First-principles data

Mn2VPO7 [Cm, No. 8]
functional: WC
remark: doubtful: it includes the strain energy of another functional's geometry
ΔH_mix relative to Mn2V2O7 (C2/m) and Mn2P2O7 (C2/m): -20.14 meV atom⁻¹